clean Al(111) + 3.6 Br/nm², recoil ejection of AlBr from the surface, kick along the outward normal to the group AlBr as a whole, which has 6 Al-Al bonds to the surface and whose Al lies 2.35 Å below the highest atom, 0.83 nm² cell at 0 K, one trajectory after a recoil of 2.862 eV | r2SCAN molecular dynamics | magnetic moment within the AlBr's atomic spheres (at 23.44 fs) 0.00 μB | magnetic moment within the AlBr's atomic spheres (at 46.82 fs) 0.00 μB | magnetic moment within the AlBr's atomic spheres (at 74.09 fs) 0.00 μB | magnetic moment within the AlBr's atomic spheres (at 105.25 fs) 0.00 μB | magnetic moment within the AlBr's atomic spheres (at 152 fs) 0.00 μB | magnetic moment within the AlBr's atomic spheres (at 222.13 fs) 0.00 μB